Calculated properties

According to GGA-PBEsol, the point defect Li(Mg) in monoclinic MgC2O4 (space group P21/c) (1 in every 4 substituted) has a theoretical widest gap near the Fermi level of 2.987 eV and a theoretical gap between filled and empty levels of 0.171 eV.
According to r²SCAN, triclinic ordered PtSn0.75Ge0.25Se (space group P1) has a formation energy of -0.6 eV per atom.
According to PET-OMat-S+D3(BJ) (machine-learned potential), the point defect As(N) (site 2 of 2) in orthorhombic BeSiN2 (space group Pna21) (1 in every 32 substituted) (remark: doubtful: the cell isn't fully relaxed) has a substitution energy of 6.5 eV.
At the BEEF-vdW level, the neutral point defect Va(Cu) (site 3 of 3) in orthorhombic CoNi3Cu4 (space group Cmm2) (32-atom supercell, elemental reference states) (remark: doubtful: it includes the strain energy of another functional's geometry) shows a formation energy of 1.2 eV.
At the SG4 level, the (10-10) surface of Mo2CoNi2Si4 (space group P-3m1) (6.5 Å film) (remark: doubtful: it includes the strain energy of another functional's geometry) shows a surface energy of 2.1 J/m².
According to GGA-PBEsol, tetragonal Ta2WO6 (space group P42/mnm) has an elastic constant C33 of 442.6 GPa, an elastic constant C44 of 115.0 GPa and a Poisson's ratio (Hill average) of 0.315.
At the PET-OMat-S (machine-learned potential) level, a (100)-oriented surface of tetragonal Sr2MnO3Cl (space group P4/nmm) (9.6 Å thick) shows a surface energy of 0.7 J/m².
At the GW (G0W0@PBEsol) level, rhombohedral ordered Hf0.25Zr0.75SeH2 (space group R3m) shows a theoretical band gap of 1.1 eV.
According to LDA, the point defect Sn(Ti) in a sheet of ordered Zr0.25Ti0.75Se2 (1 in every 9 substituted) has a work function of 5.6 eV.
According to r²SCAN, a (110)-oriented surface of cubic ScPdAuZn (space group F-43m) (6.8 Å thick) has a mean distance to the nearest neighbour of 2.704 Å, a distance between the film's outermost nuclei of 4.645 Å and a shortest distance between two atoms of 2.635 Å.
According to HISS, tetragonal ScZr2Al (space group P4/mmm) has a density of states within about 0.4 eV of the Fermi level of 0.846 states/eV per atom.
According to r²SCAN, a neutral P vacancy in Y8GaP3Se4 (space group R-3m) (32-atom cell) has a mean outward shift of the defect site's first shell of neighbours of 0.046 Å and a largest shift of a host atom of 0.058 Å.
According to r²SCAN+SOC, Sr2Au4AgSn3 (space group P-4m2) has a density of states within about 0.4 eV of the Fermi level of 0.361 states/eV per atom.
At the LDA level, tetragonal Hf2Si (space group I4/mcm) shows a density of states within about 0.4 eV of the Fermi level of 0.484 states/eV per atom.
According to HSE, the neutral point defect Va(Si) (site 1 of 2) in monoclinic SnGe11Si2 (space group Cm) (42-site supercell) (remark: doubtful: the moment doesn't fit the electron count, so bands are partly filled on this k-mesh) has a theoretical gap between filled and empty levels of 0.000 eV, a net spin moment of the cell of 1 μB and a largest spin moment on one atom of 0.119 μB.
According to HSE, the point defect Cd(Mg) in hexagonal MgYAu2 (space group P63/mmc) (1 in every 8 substituted) has a density of states within about 0.4 eV of the Fermi level of 0.449 states/eV per atom.